DFT results

## clean Si(001)-2×1, band of the umbrella of SnH3 bonded to Si (one mode per cell) at the reacting site after the step SnH4(g) → SnH3* + H* (at the two atoms of one dimer (bare Si and bare Si)), 2.4 nm² cell
rev-vdW-DF2 results
remark: not checked against measurements; the product may have lower forms
infrared intensity (per cell, field normal to the surface): 99 km/mol